Calculations on a shorted capacitor of polar (Pca21) HfO2 (111) between Ru(0001) electrodes (6 cation planes thick, hcp Ru strained to fit the film, abrupt single-domain model, polarization counted from cubic fluorite, with 1/2 O removed and 1/2 N added for each outermost cation at its top interface, polarized toward the top interface) with RPBE on r2SCAN+rVV10 geometries (remark: not checked against measurements) yield a shift in the top-electrode electron injection barrier, referenced to the stoichiometric interface of -0.36 eV.

Calculations on substitutional Cu on Si sites at the MoSi2(110)/TiN(111) interface (tetragonal MoSi2, N-terminated TiN) (one solute atom per 0.71 nm², matched at 4:9 surface cells, rotated by 0.1°, TiN strained by 0.9% and 0.6%) with r2SCAN (remark: this method missed its lab check; an idealized interface, with no sites tried inside the TiN; the fracture surfaces are metastable) yield a ΔW_sep per solute atom (Rice-Wang), solute on the MoSi2 fracture surface, negative for embrittlement of -0.34 eV and a W_sep(segregated) − W_sep(clean) per unit area, solute on the MoSi2 fracture surface of -0.08 J m⁻².